We ran SevenNet-l3i5+D3(BJ) (machine-learned potential) on Zn2HfSiO6 (#146) and found that its cell volume per atom is 10 Å3/atom.
We ran PET-MAD-S 1.6 (machine-learned potential) on ordered Mg0.5Zn0.5F2 (#65) ([010] axis strained uniaxially by +0.8%) and found that its cell volume per atom is 11 Å3/atom.